DFT results

At the r²SCAN level, indium phosphite (P6_3/m) shows an indium 5s occupation number per atom of 0.5, an indium 5s band centre (filled states only, valence band top at zero) of -5.77 eV, an indium 5p occupation number per atom of 0.8, an indium 5p band centre (filled states only, valence band top at zero) of -3.98 eV, a hydrogen 1s occupation number per atom of 1.0 and a hydrogen 1s band centre (filled states only, valence band top at zero) of -3.27 eV.